Computed values

With r2SCAN ΔSCF, we obtain for Bi on Y's site in cubic Y2O3 (Ia-3) (charge +2, on the Y site with 6 O at 2.28 Å, atom: Y with 6 O at 2.21 to 2.42 Å, 3.6 Å from the defect) (remark: such values missed their lab check, which had only other elements) a core-level Y 3d binding-energy shift (relative to the same site in the perfect crystal) of 0.68 eV, a core-level Y 3d binding-energy shift (relative to the mean over Y's sites in the perfect crystal) of 0.65 eV, an initial-state part of the Y 3d shift (relative to the same site in the perfect crystal) of 0.68 eV and a final-state (screening) part of the Y 3d shift (relative to the same site in the perfect crystal) of 0.00 eV.
Calculations on a pair made of Zr-site Y and Zr-site Y in HfZrO₄ (hafnium zirconate) (Pc, monoclinic) (polar orthorhombic phase, Hf and Zr in alternate (001) planes, charge 0, atom: Y with 8 O at 2.11 to 2.91 Å, part of the defect) with HSE06 ΔSCF on r2SCAN geometries (remark: such values missed their lab check, which had only other elements) yield a core-level Y 3d binding-energy shift (relative to Y on Hf's site at charge -1) of 0.30 eV.